First-principles data

r2SCAN meta-GGA predicts that the (110) surface of CoNi2B in Cmcm (5.2 Å film) (remark: doubtful) has an E_vac − EF of 4.78 eV.